Computed values

| crystal | symmetry | system | theory | remark | result |
|---|---|---|---|---|---|
| CH₂CC* dissociation to CHCC* + H* at the (211) surface of rhodium | - | - | optB88-vdW//rev-vdW-DF2 | not checked against measurements | surface reaction energy ΔE, each adsorbate in its own cell 0.35 eV |
| Al₃Li | Pm3̄m | 0.2 atomic percent excess aluminum | r2SCAN + transition-state theory with r2SCAN vibrations | this method missed its lab check on diffusion in compounds; a lower path may exist | activation energy for net-transport (not tracer) diffusion of Li at 300 °C 1.96 eV; log₁₀(D / cm² s⁻¹) for net Li transport at 100 °C (non-tracer) -25.9; log₁₀(D / cm² s⁻¹) for net Li transport at 300 °C (non-tracer) -17.1; log₁₀(D / cm² s⁻¹) for net Li transport at 400 °C (non-tracer) -14.5; pre-exponential factor of the net-transport (not tracer) diffusion coefficient of Li 1 cm²/s; V_a of D_Li (net-transport diffusivity, not tracer) 1.04 atomic volumes |
| free pair of neutral molybdenum and rhodium atoms | - | energies in the center-of-mass system, collision at zero impact parameter, lowest state found | scalar-relativistic MP2 | not checked against measurements | classical turning point at 100 eV 1.117 Å; classical turning point at 1000 eV 0.684 Å; classical turning point at 3000 eV 0.4845 Å |
| α-quartz SiO2 | P3221 | P on Si's site next to interstitial F, charge +1, spin 1/2, about C1 symmetry, nucleus: F with 1 Si at 1.64 Å, part of the defect, 3.49 Å from the atom with the most spin | PBEsol on HSE06 geometries | HSE06, which gave the structure, may spread the hole too far; in a test radical the isotropic part was over 25% off the all-electron value | ¹⁹F isotropic hyperfine interaction A_iso -5.05 MHz; axial component b of the fluorine-19 hyperfine interaction (A∥ = a_iso + 2b) 42.0 MHz |
| AlAs | - | pair made of an As-site vacancy and a C substitutional on As, ground-state structure at each charge state q | HSE | the pair may not be bound; not checked against measurements | defect level E(0/-2) − E_v, hydrostatic strain with ΔV/V₀ = -1.5% 1.651 eV; defect level E(0/-2) − E_v, hydrostatic strain with ΔV/V₀ = +1.5% 1.720 eV; E_v-referenced 0/-2 charge-state transition energy at +2% biaxial strain in the (001) plane, most favourable orientation 1.556 eV; thermodynamic transition level (0/-2) relative to the valence band maximum, uniaxial stress along [110] giving +1% strain, energetically preferred orientation 1.668 eV |
| gas-phase reaction BH2(OtBu) → BH2(OH) + Me2C=CH2 | - | - | transition-state theory on PBE0-D3(BJ) | not checked against measurements | lg(k∞/s⁻¹) at T = 200 °C -10.2; lg(k∞/s⁻¹) at T = 300 °C -5.9; lg(k∞/s⁻¹) at T = 400 °C -2.9 |
| isolated slab with 2 metal-atom layers built from bulk ferroelectric Pca21 ZrO₂ in the (001) orientation | - | P_s along c, 1 × (OH⁻ on the + face, H⁺ on the − face) adsorbed per cell of area 27 Å² | r2SCAN+rVV10 | not checked against measurements; it may have no barrier to the lower form; sensitive to the arrangement of H; only metastable; the k-mesh can miss a band edge | ionization potential of the positively poled surface 6.71 eV; ionisation potential at the negatively polarised face 6.42 eV; electron affinity (positive polarization face) 2.77 eV; electron affinity E_vac − E_C on the side with negative bound polarization charge 2.48 eV; calculated bandgap energy (counting any surface states) 3.9 eV |
| Ca-doped, O-deficient tetragonal ZrO₂ (P42/nmc) with Ca on 3.12% of cation sites and compensating vacancies on 1.56% of O sites | - | fully relaxed, single Zr₃₁CaO₆₃ SQS | r2SCAN+rVV10 | - | effective coordination of Ca atoms 6.7; mean bond length around Ca 2.318 Å; effective coordination of Zr atoms 6.7; mean bond length around Zr 2.155 Å; effective coordination of O atoms 3.4; mean bond length around O 2.158 Å |